SnAl2S4 (P43212) by r2SCAN+rVV10 → total magnetic moment per atom 0.00 μB per atom
Cd5Hg5GdLiTe6Se6 (P1) by r2SCAN+rVV10 (remark: the magnetic order is undecided) → total magnetic moment per atom 0.29 μB per atom
Zn7Cd5Se8S4 (P1) by r2SCAN → total magnetic moment per atom 0.00 μB per atom
V3B4S (P-6m2) by r2SCAN → total magnetic moment per atom 0.00 μB per atom
Al2BeGeN4 (I-4) by r2SCAN → total magnetic moment per atom 0.00 μB per atom
Co2AcSi2 (Pnma) by r2SCAN → total magnetic moment per atom 0.00 μB per atom
HgAgTeI (P212121) by r2SCAN+rVV10 → total magnetic moment per atom 0.00 μB per atom
Be4Pt2Ni3 (I4/mmm) by r2SCAN (remark: the magnetic order is undecided) → total magnetic moment per atom 0.03 μB per atom
NbTaC (P-3m1) by r2SCAN → total magnetic moment per atom 0.00 μB per atom
Cu2Ni6Tm3 (Im-3m) by r2SCAN (remark: 4f moments left out) → total magnetic moment per atom 0.00 μB per atom
Tl2Zr3N2 (P-3m1) by r2SCAN → total magnetic moment per atom 0.00 μB per atom
Al12Au5Si (C2/m) by r2SCAN → total magnetic moment per atom 0.00 μB per atom
PbGe8Si7S32 (P-4) by r2SCANh → total magnetic moment per atom 0.00 μB per atom
Ta2Ru4SnGe (I41/amd) by r2SCAN → total magnetic moment per atom 0.00 μB per atom
BeMgO2 (I-42d) by r2SCAN → total magnetic moment per atom 0.00 μB per atom
Sr3Sc2Si3O12 (Ia-3d) by HSE06 → total magnetic moment per atom 0.00 μB per atom
SmZnAsO (R-3m) by HSEsol (remark: 4f moments left out) → total magnetic moment per atom 0.00 μB per atom
Al3CuSi2O9 (Cm) by rev-vdW-DF2 → total magnetic moment per atom 0.00 μB per atom
MgZnGaS3Cl (Pc) by HSE06 → total magnetic moment per atom 0.00 μB per atom
Mn6Si5 (Ibam) by r2SCAN → total magnetic moment per atom 1.37 μB per atom
AlAuPd6 (C2/m) by r2SCAN → total magnetic moment per atom 0.00 μB per atom
Ac2S3 (Pnma) by r2SCAN → total magnetic moment per atom 0.00 μB per atom
GdKSiO4 (Pnma) by r2SCAN (remark: the magnetic order is undecided) → total magnetic moment per atom 1.00 μB per atom
LiMgRhF6 (P42nm) by r2SCAN → total magnetic moment per atom 0.00 μB per atom
La3CaSb4S12 (P1) by r2SCAN → total magnetic moment per atom 0.00 μB per atom
Ti2AgHoO6 (Pm) by r2SCAN (remark: 4f moments left out) → total magnetic moment per atom 0.00 μB per atom
ordered Hf0.5Zr1.5Fe3Al (P3m1) by r2SCAN → total magnetic moment per atom 0.00 μB per atom
Sn8Ni23Cr (Amm2) by r2SCAN → total magnetic moment per atom 0.00 μB per atom
SnNiSi2O6 (C2/c) by r2SCAN+U → total magnetic moment per atom 0.00 μB per atom
Zr3AlSi2Se2S (Pmmn) by r2SCAN → total magnetic moment per atom 0.00 μB per atom
Pt2Br3F5 (P2/c) by r2SCAN+rVV10 → total magnetic moment per atom 0.00 μB per atom
Mg45Cd3N32 (R3) by HSEsol → total magnetic moment per atom 0.00 μB per atom